Computed values

1. FeRuRhGe (No. 216): LDA total magnetic moment per atom 1.02 μB/atom
2. Ni5Al (Cmmm): LDA average DOS within approximately ±0.2 eV of the Fermi level 1.310 states/eV per atom, spin polarisation in the vicinity of the Fermi level -27.36 %, maximum local spin moment 0.198 μB